D019 WIr3 in P63/mmc / r²SCAN (remark: doubtful) / density of states within about 0.2 eV of the Fermi level 0.498 states/eV per atom
CrIr4 in I4/m, (001) surface, 5.7 Å film / r²SCAN / net moment 0.4 μB per atom
tetragonal CuCa3N2O(110) surface in P4/mmm, tetragonal, 7.4-Å-thick slab / HISS (remark: doubtful: it includes the strain energy of another functional's geometry) / surface energy 0.6 J/m²
rhombohedral BaBiO3 in R-3 / HSE / density of states within about 0.4 eV of the Fermi level 0.004 states/eV per atom